Simulation summary

[r²SCAN] Hf0.5Zr0.5O2, tetragonal, S.G. P42/nmc, cation sites 6.25% Ba and 6.25% W, stress-free, one quasi-random Hf14Zr14Ba2W2O64 cell (remark: the same calculation in r2SCAN+rVV10 missed its lab check; the tetragonal cell is distorted, and is tetragonal only on average): total energy difference with respect to the polar Pca2_1 polymorph = -15.7 meV per formula unit
[r²SCAN+rVV10] antipolar orthorhombic (Pbca) ZrO2 with N on 3.12% of the anion sites and Cl on 3.12% of the anion sites, stress-free, Zr32O60N2Cl2 cell (remark: not checked against measurements): total energy difference with respect to the polar Pca2_1 polymorph = -13.6 meV per formula unit
[r²SCAN+rVV10] Ga-doped m-Hf0.25Zr0.75O2 (P21/c), 6.25 cat% Ga, with 1.56% compensating O vacancies, stress-free, one quasi-random Zr23Hf7Ga2O63 cell (remark: not checked against measurements): total energy difference with respect to the polar Pca2_1 polymorph = -31.5 meV per formula unit
[HSE06 on r²SCAN+rVV10 geometries] magnesium and tantalum co-doped ZrO2, antipolar orthorhombic phase (Pbca), at 3.12% and 6.25% of cation sites, respectively, stress-free, one quasi-random Zr29Ta2MgO64 cell (remark: not checked against measurements): total energy difference with respect to the polar Pca2_1 polymorph = -6.5 meV per formula unit
[GGA-PBEsol] Hf0.5Zr0.5O2, tetragonal, S.G. P42/nmc, cation sites 3.12% Sr and 6.25% Ta, stress-free, one quasi-random Zr15Hf14Ta2SrO64 cell (remark: the same calculation in r2SCAN+rVV10 missed its lab check; the tetragonal cell is distorted, and is tetragonal only on average): total energy difference with respect to the polar Pca2_1 polymorph = 32.6 meV per formula unit
[GGA-PBEsol] (Sr,Mo)-codoped HfO2 in the non-polar Pbcn phase, with Sr on 3.12% and Mo on 3.12% of cation sites, stress-free, one quasi-random Hf30SrMoO64 cell (remark: not checked against measurements): total energy difference with respect to the polar Pca2_1 polymorph = 45.2 meV per formula unit
[DFT-LDA] orthorhombic Pbca (antipolar) ZrO2 doped with Ca at a 3.12% cation-site fraction and O-deficient through 1.56% compensating and 3.12% uncompensated O-site vacancies, stress-free, one quasi-random Zr31CaO61 cell (remark: not checked against measurements): total energy difference with respect to the polar Pca2_1 polymorph = -11.5 meV per formula unit
[HSE06 on r²SCAN+rVV10 geometries] tetragonal (P42/nmc) ZrO2 with Ho on 18.8% of the cation sites and compensating vacancies on 4.69% of the O sites, stress-free, one quasi-random Zr26Ho6O61 cell (remark: the same calculation in r2SCAN+rVV10 missed its lab check; the polar phase is strongly distorted; a more distorted form of the stress-free polar phase is lower; nearer to cubic than to tetragonal): total energy difference with respect to the polar Pca2_1 polymorph = -64.2 meV per formula unit
[HSE06 on r²SCAN+rVV10 geometries] (Mg,Nb)-codoped HfO2 in the non-polar Pbcn phase, with Mg on 3.12% and Nb on 6.25% of cation sites, stress-free, one quasi-random Hf29Nb2MgO64 cell (remark: not checked against measurements): total energy difference with respect to the polar Pca2_1 polymorph = -14.7 meV per formula unit
[r²SCAN] tetragonal (P42/nmc) Hf0.75Zr0.25O2 doped with 3.12 at.% Si (cation basis), stress-free, one quasi-random Hf23Zr8SiO64 cell (remark: the same calculation in r2SCAN+rVV10 missed its lab check; the tetragonal cell is distorted, and is tetragonal only on average): total energy difference with respect to the polar Pca2_1 polymorph = 10.3 meV per formula unit
[HSE06 on r²SCAN+rVV10 geometries] monoclinic (P21/c) Hf0.5Zr0.5O2 with Al on 6.25% of the cation sites and F on 3.12% of the anion sites, stress-free, one quasi-random Hf15Zr15Al2O62F2 cell (remark: not checked against measurements): total energy difference with respect to the polar Pca2_1 polymorph = -65.5 meV per formula unit
[GGA-PBEsol] antipolar Pbca polymorph of ZrO2 co-substituted with yttrium (12.5% of metal sites) and germanium (6.25% of metal sites) and compensated by oxygen vacancies (3.12% of oxygen sites), stress-free, one quasi-random Zr26Y4Ge2O62 cell (remark: not checked against measurements; the polar phase is strongly distorted): total energy difference with respect to the polar Pca2_1 polymorph = 2.6 meV per formula unit
[HSE06 on r²SCAN+rVV10 geometries] Ag-doped m-Hf0.5Zr0.5O2 (P21/c), 6.25 cat% Ag, with 4.69% compensating O vacancies, stress-free, one quasi-random Hf15Zr15Ag2O61 cell (remark: not checked against measurements): total energy difference with respect to the polar Pca2_1 polymorph = -55.7 meV per formula unit
[r²SCAN] tetragonal (P42/nmc) Hf0.75Zr0.25O2 doped with 6.25 at.% Ti (cation basis), stress-free, one quasi-random Hf23Zr7Ti2O64 cell (remark: the same calculation in r2SCAN+rVV10 missed its lab check): total energy difference with respect to the polar Pca2_1 polymorph = 49.1 meV per formula unit
[r²SCAN+rVV10] ZrO2, tetragonal, S.G. P42/nmc, cation sites 9.38% Sc and 9.38% V, stress-free, one quasi-random Zr26Sc3V3O64 cell (remark: this method missed its lab check): total energy difference with respect to the polar Pca2_1 polymorph = -33.9 meV per formula unit
[r²SCAN] antipolar orthorhombic (Pbca) HfO2 with Mg on 6.25% of the cation sites and Mo on 6.25% of the cation sites, stress-free, one quasi-random Hf28Mg2Mo2O64 cell (remark: not checked against measurements): total energy difference with respect to the polar Pca2_1 polymorph = -6.3 meV per formula unit